At the SevenNet-l3i5 (machine-learned potential) level, tetragonal BaCoSn3 (I4mm, #107) shows a V/N of 26.2 Å³/atom.

At the r2SCAN level, monoclinic SnGeSi6 (C2, #5) (C2 configuration) shows a V/N of 22.0 Å³/atom.

At the PBEsol level, cubic Cr3Ge (Fm-3m, #225) shows a V/N of 11.9 Å³/atom.

According to PBEsol, tetragonal Sr2InBi5 (I4/mmm, #139) (relaxed from Fmmm) has a V/N of 30.6 Å³/atom.

According to r2SCANh, monoclinic LaHO2 (P21/m, #11) has a V/N of 13.4 Å³/atom.

At the rVV10 level, TaSn3SSe7 (P3m1) (+0.5% biaxial strain in the (0001) plane) shows a V/N of 25.8 Å³/atom.

At the SevenNet-0 (machine-learned potential) level, Ti5Nb (Amm2) (-1% uniaxial strain along [001]) (remark: doubtful) shows a V/N of 17.3 Å³/atom.

At the PBEsol level, CoRuAg16 (C2/m) (remark: doubtful) shows a V/N of 16.2 Å³/atom.